Task: estimate the r2SCAN molecular dynamics result for the recoil ejection of O from the surface of bare α-MoO3(010) (kick along the outward normal to the O atom, which has 1 O-Mo bond to the surface and is outermost, 1.29 nm² cell at 0 K, one trajectory after a recoil of 7.439 eV).
Answer: local moment μ_O (within atomic spheres, t = 6.2 fs) 0.74 μB, local moment μ_O (within atomic spheres, t = 14.95 fs) 1.14 μB, local moment μ_O (within atomic spheres, t = 28.15 fs) 1.37 μB and local moment μ_O (within atomic spheres, t = 45.93 fs) 1.50 μB

Q: What does DFT-r2SCAN give for tin at the coincidence-lattice interface of copper (111) with the nitrogen-terminated (111) face of TiN (one solute atom per 0.66 nm², matched at 4:3 surface cells, rotated by 30°, TiN strained by -2.4% and -2.4%) (remark: not checked against measurements; an idealized interface, with no sites tried inside the TiN)?
A: The E_seg^FS, solute from a bulk substitutional site in Cu to the TiN fracture surface (negative = binding) is -2.49 eV.

Task: estimate the scalar-relativistic r2SCAN result for a single gas-phase pair of neutral N and Ir atoms (lowest electronic state found, the interaction energy over the bare nuclei's repulsion) (remark: not checked against measurements).
Answer: interatomic screening function at 0.5 Å separation 0.0523, interatomic screening function at 0.6 Å separation 0.0344 and interatomic screening function at 0.7 Å separation 0.0221

Task: estimate the scalar-relativistic PBE0 result for a single gas-phase pair of neutral Ne and Ag atoms (lowest electronic state found, relative to the separate atoms) (remark: not checked against measurements).
Answer: V(r = 0.5 Å) 931.1 eV, V(r = 0.6 Å) 519.9 eV, V(r = 0.7 Å) 307.8 eV, V(r = 0.8 Å) 190.4 eV, V(r = 0.9 Å) 121.3 eV and V(r = 1 Å) 78.55 eV

Task: estimate the DFT-PBEsol result for the band of the Ge-O stretch of OH bonded to Ge (2 modes per cell) at the reacting site before the step O-H* + Hf(NEtMe)4 → O-Hf(NEtMe)3* + HNEtMe on Ge(100)-(2×1):H,OH (one of each per dimer, OH at the same end of every dimer in a row) (1.3 nm² cell).
Answer: average length of the bonds undergoing the stretching vibration 1.807 Å

Task: estimate the scalar-relativistic r2SCAN result for a single gas-phase pair of neutral Ar and Mn atoms (lowest electronic state found).
Answer: energy of the HOMO with the atoms 0.2 Å apart -4.03 eV, energy of the HOMO with the atoms 0.25 Å apart -4.88 eV, energy of the HOMO with the atoms 0.3 Å apart -4.02 eV, energy of the HOMO with the atoms 0.35 Å apart -3.50 eV, energy of the HOMO with the atoms 0.4 Å apart -3.82 eV and energy of the HOMO with the atoms 0.45 Å apart -3.85 eV

Q: What does RPBE//r2SCAN+rVV10 give for the reaction CH3S* → CH3* + S* at a full inhibitor layer of methanethiol (bound by MeSH → CH3S* + ½ H2; 6.3 per nm²) on clean Ru(0001) surface (1.57 nm² cell) (remark: r2SCAN+rVV10 missed its lab check on layers' densities and losses; the products may lie far above their lowest places)?
A: The energy of reaction to the adsorbed products is 0.12 eV.

Q: What does DD-r2SCAN give for a B-for-C substitution in 4H-silicon carbide (in its lowest form at each charge) (remark: not checked against measurements)?
A: The lowest principal elastic dipole moment at charge +1 and E_F = E_v (positive sign: defect expands the lattice) is 5.1 eV, the middle of the three eigenvalues of the elastic dipole P, charge state q = +1, Fermi level pinned at the VBM, P > 0 for expansion is 5.1 eV and the elastic dipole tensor, max. principal value (q = +1, E_F at VBM, > 0 for expansion) is 10.4 eV.